Calculated properties

A surface Co atom (bonded to 7 Si, and to B of the adsorbate; 0.6 Å below the adsorbate-free surface's top heavy atom) beside intact adsorbed BCl3 on bare CoSi2(111), ending in a Si-Co-Si trilayer (coverage 0.91 per nm²) was studied in RPBE ΔSCF on r2SCAN+rVV10 geometries (remark: its lab check passed, but had no case like this; at best metastable, as a reacted form is lower), where its Co 2p3/2 CLS relative to the substrate component equals 0.35 eV.
Within RPBE ΔSCF on r2SCAN+rVV10 geometries, a surface Co atom (bonded to 9 Co, and to O and C of the adsorbate; 0.1 Å above the adsorbate-free surface's top heavy atom; one of 2 alike) beside reacted W(CO)6 (split into C5O5W (on Co) and CO (on Co)) on bare (0001)-oriented cobalt surface (coverage 1.19 per nm²) (remark: its lab check passed, but had no case like this; other products may be lower; about the mean of a spin-split line) is found to have a Co 2p3/2 CLS relative to the substrate component of -0.21 eV.